DFT results

* α-quartz SiO2(10-10) with 7.6 vicinal silanols per nm², etch step (*O)3SiF + HF(g) + H2O(g) → (*O)2SiF2 + *OH + H2O(g) (HF breaking the Si-O back bond, with H2O as the proton's relay), cell area 1.31 nm²: transition-state theory on rev-vdW-DF2//r2SCAN+rVV10 (remark: r2SCAN+rVV10 missed its lab check on barriers; a higher saddle may lie on the way; a lower path may exist; the reference surface relaxed to a lower form) log10 of the unimolecular rate constant in s⁻¹ at 25 °C, adsorbed state to transition state -17.8, log10 of the unimolecular rate constant in s⁻¹ at 250 °C, adsorbed state to transition state -5.4, log10 of the unimolecular rate constant in s⁻¹ at 600 °C, adsorbed state to transition state 1.2
* clean Si(001)-(2×1) surface, reaction SbH3(g) → SbH2* + H* (dissociative adsorption; SbH2 goes to the Si atom and H to the Ge atom) at the two atoms of one dimer (bare Si and bare Ge), surface supercell of 2.36 nm²: transition-state theory on r2SCAN+rVV10 (remark: this method missed its lab check on barriers; a lower path may exist) log10 of the rate coefficient in s⁻¹ for crossing the barrier out of the adsorbed state at 1000 °C 10.1
* hydrogen-terminated Si(001)-2×1 surface, in-plane strain +3.0% (positive = tensile), reaction H* + H* → H2(g) (recombinative desorption) with one atom from each of two neighbouring top atoms that aren't dimerised (SiH-H and SiH-H), surface supercell of 2.51 nm²: transition-state theory on HSE06-D3(BJ)//r2SCAN+rVV10 (remark: r2SCAN+rVV10 missed its lab check on barriers; a lower path may exist) log10(k/s⁻¹) at 400 °C -4.4, log10(k/s⁻¹) at 600 °C 0.2, log10(k/s⁻¹) at 800 °C 3.0, log10(k/s⁻¹) at 1000 °C 5.0
* hydroxylated monoclinic ZrO2(-111), with 2.3 terminal OH, 2.3 bridging OH and 2.3 H2O per nm², reaction O-H* + GaMe3 → O-GaMe2* + CH4 (first ligand exchange), surface supercell of 1.33 nm²: transition-state theory on HSE06-D3(BJ)//r2SCAN+rVV10 (remark: r2SCAN+rVV10 missed its lab check on barriers; other bonds change too) log10 of the rate coefficient in s⁻¹ for crossing the barrier out of the adsorbed state at 100 °C 3.9, log10 of the rate coefficient in s⁻¹ for crossing the barrier out of the adsorbed state at 200 °C 5.8, log10 of the rate coefficient in s⁻¹ for crossing the barrier out of the adsorbed state at 300 °C 7.0, log10 of the rate coefficient in s⁻¹ for crossing the barrier out of the adsorbed state at 400 °C 7.9
* otherwise clean Si(001)-2×1, with one C atom just under the site, reaction SiH3* → SiH2* + H* (decomposition of an adsorbed fragment; the group's H moves to a surface Si atom that is three or more bonds from its site, and its Si atom bonds to a surface Si atom that is two bonds from its site) at the two atoms of one dimer (Si-SiH3 and Si-H), 2.36 nm² cell: transition-state theory on r2SCAN+rVV10 (remark: this method missed its lab check on barriers; a state with two lone dangling bonds may have a lower, spin-polarized form; the path was followed in a higher electronic state) log10(k/s⁻¹) at 400 °C 5.2, log10(k/s⁻¹) at 600 °C 6.7, log10(k/s⁻¹) at 800 °C 7.7, log10(k/s⁻¹) at 1000 °C 8.4
* otherwise clean Ge(001)-2×1, reaction BH* → B* + H* (decomposition of an adsorbed fragment; the group's H moves to a surface Ge atom that is two bonds from its site) bridging the two atoms of one dimer (Ge and Ge), 2.56 nm² cell: transition-state theory on r2SCAN+rVV10 (remark: this method missed its lab check on barriers) log10(k/s⁻¹) at 300 °C -2.6, log10(k/s⁻¹) at 400 °C -0.2, log10(k/s⁻¹) at 500 °C 1.6
* β-Si3N4(0001) with NH2 at 6.0 × 10¹⁴ cm⁻² and NH at 6.0 × 10¹⁴ cm⁻², reaction N-H* + SiH2I2 → N-SiHI2* + H2 (first ligand exchange), simulation cell of area 1.50 nm²: transition-state theory on HSE06-D3(BJ)//r2SCAN+rVV10 with a ωB97M-V cluster correction (remark: r2SCAN+rVV10 missed its lab check on barriers) common logarithm of the rate coefficient in s⁻¹ for reaction from the adsorbed state at T = 300 °C -0.1, common logarithm of the rate coefficient in s⁻¹ for reaction from the adsorbed state at T = 400 °C 1.8
* otherwise clean Al0.5Ga0.5As(110), reaction H* + H* → H2(g) (recombinative desorption) at two bonded surface atoms (Ga-H and As-H), 1.36 nm² cell: transition-state theory on HSE06-D3(BJ)//r2SCAN+rVV10 (remark: r2SCAN+rVV10 missed its lab check on barriers; a higher saddle may lie on the way; one random arrangement of the alloy) log10(k/s⁻¹) at 400 °C 2.8, log10(k/s⁻¹) at 550 °C 4.7, log10(k/s⁻¹) at 700 °C 6.0
* hydroxylated monoclinic HfO2(001) with 7.6 bridging OH/nm², reaction O-H* + O-Hf(NEtMe)3* → (O)2Hf(NEtMe)2* + HNEtMe (later ligand exchange; following O-H* + Hf(NEtMe)4 → O-Hf(NEtMe)3* + HNEtMe; the grafted Hf is bonded to two O and one OH of the surface), surface supercell of 1.06 nm²: transition-state theory on HSE06-D3(BJ)//r2SCAN+rVV10 (remark: r2SCAN+rVV10 missed its lab check on barriers) log10(k/s⁻¹) at 100 °C 8.0, log10(k/s⁻¹) at 200 °C 9.0, log10(k/s⁻¹) at 300 °C 9.7, log10(k/s⁻¹) at 400 °C 10.2
* bixbyite In2O3(111) ALD starting surface with 3.4 bridging hydroxyls (OH) per nm², reaction O-H* + InMe3 → O-InMe2* + CH4 (first ligand exchange), surface supercell of 1.78 nm²: transition-state theory on r2SCAN+rVV10 (remark: this method missed its lab check on barriers) log10 of the rate coefficient in s⁻¹ for crossing the barrier out of the adsorbed state at 100 °C 4.1, log10 of the rate coefficient in s⁻¹ for crossing the barrier out of the adsorbed state at 200 °C 6.0, log10 of the rate coefficient in s⁻¹ for crossing the barrier out of the adsorbed state at 300 °C 7.2, log10 of the rate coefficient in s⁻¹ for crossing the barrier out of the adsorbed state at 400 °C 8.1
* InN(10-10) clean surface, reaction B(C2H5)3(g) → B(C2H5)2* + C2H5* (dissociative adsorption; B(C2H5)2 goes to the N atom and C2H5 to the In atom) at two bonded surface atoms (bare In and bare N), surface supercell of 1.61 nm²: transition-state theory on HSE06-D3(BJ)//r2SCAN+rVV10 (remark: r2SCAN+rVV10 missed its lab check on barriers) log10 of the rate coefficient in s⁻¹ for crossing the barrier out of the adsorbed state at 400 °C 10.5, log10 of the rate coefficient in s⁻¹ for crossing the barrier out of the adsorbed state at 550 °C 10.9, log10 of the rate coefficient in s⁻¹ for crossing the barrier out of the adsorbed state at 700 °C 11.2
* hydroxylated rutile SnO2(110) (4.7 terminal OH nm⁻², 4.7 bridging OH nm⁻²), reaction O-H* + O-InMe2* → (O)2InMe* + CH4 (later ligand exchange; following O-H* + InMe3 → O-InMe2* + CH4; the grafted In is bonded to one O and one OH of the surface), surface supercell of 1.29 nm²: transition-state theory on HSE06-D3(BJ)//r2SCAN+rVV10 (remark: r2SCAN+rVV10 missed its lab check on barriers; sensitive to the slab's thickness) log10(k/s⁻¹) at 100 °C -2.1, log10(k/s⁻¹) at 200 °C 1.2, log10(k/s⁻¹) at 300 °C 3.3, log10(k/s⁻¹) at 400 °C 4.8
* Pt(111) with 0.9×10¹⁴ O/cm² on its terrace, etch step *Pt + *O → PtO(g) (the Pt is an adatom, and takes O from the terrace), cell area 1.07 nm²: transition-state theory on r2SCAN+rVV10 (remark: not checked against measurements; its electronic state is in doubt; the products lie above the transition state) log10(k/s⁻¹) for barrier crossing at 25 °C 3.2, log10(k/s⁻¹) for barrier crossing at 250 °C 7.5, log10(k/s⁻¹) for barrier crossing at 600 °C 9.7
* otherwise hydrogen-covered Si0.75Ge0.25(001)-(2×1) surface, reaction Si2H6(g) → SiH3* + SiH3* (dissociative adsorption) at the two atoms of one dimer (bare Si and bare Si), surface supercell of 2.41 nm²: transition-state theory on HSE06-D3(BJ)//r2SCAN+rVV10 (remark: r2SCAN+rVV10 missed its lab check on barriers; one random arrangement of the alloy) log10 of the rate coefficient in s⁻¹ for crossing the barrier out of the adsorbed state at 800 °C 10.5, log10 of the rate coefficient in s⁻¹ for crossing the barrier out of the adsorbed state at 1000 °C 10.8
* clean Si(001)-(2×1) surface, reaction PH3(g) → PH2* + H* (dissociative adsorption; PH2 goes to the Si atom and H to the As atom) at the two atoms of one dimer (bare Si and bare As), surface supercell of 2.36 nm²: transition-state theory on RPBE//r2SCAN+rVV10 (remark: r2SCAN+rVV10 missed its lab check on barriers; a higher saddle may lie on the way; the adsorbed state is at another site) log10 of the rate coefficient in s⁻¹ for crossing the barrier out of the adsorbed state at 400 °C 4.1, log10 of the rate coefficient in s⁻¹ for crossing the barrier out of the adsorbed state at 600 °C 6.0, log10 of the rate coefficient in s⁻¹ for crossing the barrier out of the adsorbed state at 800 °C 7.3, log10 of the rate coefficient in s⁻¹ for crossing the barrier out of the adsorbed state at 1000 °C 8.1
* ZrF4 (β polymorph), (-111) surface, ligand transfer F* + Hacac → acac* + HF, which hands acac to a top Zr atom (originally bonded to 6 F), cell area 1.80 nm²: transition-state theory on HSE06-D3(BJ)//r2SCAN+rVV10 (remark: r2SCAN+rVV10 missed its lab check on barriers; a higher saddle may lie on the way; the barrier may be largely the molecule's release from another site; the products lie above the transition state) log10 of the unimolecular rate constant in s⁻¹ at 150 °C, adsorbed state to transition state 0.8, log10 of the unimolecular rate constant in s⁻¹ at 250 °C, adsorbed state to transition state 2.9, log10 of the unimolecular rate constant in s⁻¹ at 350 °C, adsorbed state to transition state 4.4
* otherwise clean Si(001)-2×1 in which one P atom sits in the nearest like top site that has no bond to the site, reaction H* + H* → H2(g) (recombinative desorption) at neighbouring atoms of two dimers in one row (Si-H and Si-H), surface supercell of 2.36 nm²: transition-state theory on r2SCAN+rVV10 (remark: this method missed its lab check on barriers; a bare dimer is flat rather than buckled in some state) log10(k/s⁻¹) at 400 °C -2.8, log10(k/s⁻¹) at 600 °C 1.1, log10(k/s⁻¹) at 800 °C 3.5, log10(k/s⁻¹) at 1000 °C 5.2